First-principles data

compound, space group, case, method, electron band mass [m_0]
Ga2LuAlO6, "R3, #146", -2% uniaxial deformation along [0001], DFT-PBE, 0.31
B2NP, "P3m1, #156", -, SCAN, 0.41